Computed values

Ag6 Al1 As1 in No. 25 by PBE -> density of states within about 0.2 eV of the Fermi energy 0.278 states/eV per atom
ordered InTe₀.₅Se₀.₅ in No. 123, at a pressure of 6 GPa by r2SCAN (remark: doubtful: the k-mesh, or the interpolation on it, may be too coarse) -> density of states within about 0.2 eV of the Fermi energy 0.431 states/eV per atom, average electron speed at the Fermi level 7.587 10⁵ m/s
ZrTa2TiSi4 in Pmmm, at 4.5 GPa by revPBE -> density of states within about 0.2 eV of the Fermi energy 0.468 states/eV per atom
In in I41/amd by RPBE -> density of states within about 0.2 eV of the Fermi energy 0.562 states/eV per atom, average electron speed at the Fermi level 12.64 10⁵ m/s
C2 Ge1 Sc4 in No. 160, at the lattice parameters of In₄C₂Ge by rev-vdW-DF2 -> density of states within about 0.2 eV of the Fermi energy 0.831 states/eV per atom
Al1 Ir1 Mo2 in No. 123 by PBE -> density of states within about 0.2 eV of the Fermi energy 0.691 states/eV per atom, average electron speed at the Fermi level 2.747 10⁵ m/s
I1 In1 P1 Sc1 in No. 99 by LDA (remark: doubtful) -> density of states within about 0.2 eV of the Fermi energy 0.116 states/eV per atom
Ge1 Ni1 Pd1 Si1 in No. 6 by PBE -> density of states within about 0.2 eV of the Fermi energy 0.258 states/eV per atom
Ge1 Pd1 Pt1 Si1 in No. 6, (001) in-plane biaxial strain of +1.5% by PBEsol -> density of states within about 0.2 eV of the Fermi energy 0.244 states/eV per atom, E_strain 4.374 meV atom⁻¹, half-trace of the in-plane stress tensor (compression negative) 3.200 GPa
ZrCd2 in Fd-3m by LAK -> density of states within about 0.2 eV of the Fermi energy 1.159 states/eV per atom
ReMoS3Se in P3m1, at 6 GPa by PBE -> density of states within about 0.2 eV of the Fermi energy 0.519 states/eV per atom
Cu2 Pt1 in No. 164 by r2SCAN -> density of states within about 0.2 eV of the Fermi energy 0.351 states/eV per atom, average electron speed at the Fermi level 8.496 10⁵ m/s